Computed values

Au3PSSe3 [#8] by DFT (PBEsol) → average of the 4 shortest interatomic distances from the Au site 2.615 Å
HgAu2SiSSe3 [#8] by DFT (PBEsol) → average of the 4 shortest interatomic distances from the Au site 2.637 Å